Computed values

KAuC2 [P4/mmm, tetragonal]; AFQMC; cohesive energy: 4.721 eV/atom